First-principles data

Task: estimate the r²SCAN+U+rVV10 result for Tl2MnIn2Cl6 (C2/m).
Answer: average net Bader charge per Tl atom 0.73 e, average net Bader charge per Mn atom 1.46 e, average net Bader charge per In atom 0.77 e and average net Bader charge per Cl atom -0.74 e

Q: What does DFT-HSE06 give for Nd2AuP3 (No. 62) (remark: 4f levels left out)?
A: The calculated Eg is 0.00 eV.

Q: What does DFT-r2SCAN give for the 119Sn Mössbauer spectrum of La2MgAu4Sn (P-3m1)?
A: The Sn IS vs. CaSnO3 or SnO2 is 1.92 mm/s, the quadrupole splitting ΔEQ of Sn is 0.72 mm/s, the electric field gradient Vzz at Sn is -8.69 ×10²¹ V/m² and the asymmetry parameter η of the Sn EFG tensor is 0.00.

Q: What does DFT-r2SCAN give for SrAgZnSi2 (No. 119)?
A: The 450 nm reflectance is 45 %, the 550 nm reflectance is 44 %, the 633 nm reflectance is 43 % and the 650 nm reflectance is 43 %.

Task: estimate the r²SCAN+rVV10 result for Cs3NaTh2Se6 (C2/m).
Answer: formation energy -1.83 eV atom⁻¹

Q: What does r²SCAN+rVV10 give for Cs3InSb2 (No. 72)?
A: The hole effective mass along the a axis is 1.2 m_e, the c-axis hole mass mh,c is 1.4 m_e and the b-axis hole effective mass is 4.2 m_e.

Q: What does DFT-r2SCAN give for KPuN2 (No. 166)?
A: The Fermi-level density of states is 0.36 per eV per atom.

Q: What does r²SCAN+U give for CrPaSiO6 (No. 163)?
A: The site-averaged Cr spin moment (incl. induced contributions) is 3 Bohr magnetons.

Q: What does DFT-r2SCAN give for yttrium hypocarbide (Y2C) (No. 227)?
A: The imaginary dielectric function ε2 (interband only) at 3 eV is 6.0 and the imaginary dielectric function ε2 (interband only) at 5 eV is 4.8.

Task: estimate the DFT-r2SCAN result for Y2TaRu5Si2 (P4/mbm).
Answer: average net Bader charge per Y atom 1.68 e, average net Bader charge per Ta atom 1.24 e, average net Bader charge per Ru atom -1.10 e and average net Bader charge per Si atom 0.45 e

Q: What does DFT-r2SCAN give for Y3Pt2Si4 (No. 12)?
A: The yttrium 4d density of states at the Fermi energy per eV per yttrium atom is 0.55, the platinum 5d density of states at the Fermi energy per eV per platinum atom is 0.21 and the silicon 3p density of states at the Fermi energy per eV per silicon atom is 0.26.

Q: What does r²SCAN shifted to the HSE06 gap give for Ba2CaCuSb2F14 (No. 15)?
A: The direct absorption onset at α = 1 μm⁻¹ is 4.30 eV, the calculated optical absorption onset relative to Eg is 0.12 eV, the direct absorption onset at α = 10 μm⁻¹ is 7.20 eV, the coefficient of direct absorption for 589 nm light is 0.00 per μm and the limiting efficiency of a 0.5-micrometre-thick solar cell based on the direct absorption spectrum is 0.0 %.

Task: estimate the DFT-r2SCAN result for Sr2Ir2Al3 (No. 12).
Answer: number of electrons in occupied 5d states per Ir atom 8.4, iridium 5d band centre (filled states only, Fermi level at zero) -2.64 eV, number of electrons in occupied 3p states per Al atom 2.3 and aluminum 3p band centre (filled states only, Fermi level at zero) -3.09 eV

Task: estimate the DFT-r2SCAN result for BaCoIn4 (Pmma).
Answer: average net Bader charge per Ba atom 1.18 e, average net Bader charge per Co atom -0.50 e and average net Bader charge per In atom -0.17 e

Q: What does DFT-r2SCAN give for Y2Ir4InSi3 (No. 115)?
A: The Bader volume averaged over Y sites is 14.6 Å3, the Bader volume averaged over Ir sites is 23.9 Å3, the Bader volume averaged over In sites is 15.9 Å3 and the Bader volume averaged over Si sites is 11.6 Å3.

Q: What does DFT-r2SCAN give for Fe2NbGa (No. 123)?
A: The plasma frequency is 2.49 eV, the √⟨v_F²⟩ is 3.02 ×10⁵ m/s, the ρ0λ product is 27.3 ×10⁻¹⁶ Ω m², the minimum plasma energy ħω_p is 2.17 eV, the maximum plasma frequency is 3.03 eV and the figure of merit ρλ along the optimal transport axis is 21.3 ×10⁻¹⁶ Ω m².